According to DFT (r2SCAN), NbNi3Si2 (C2/m) has an average volume per atom of 12.4 Å³ per atom.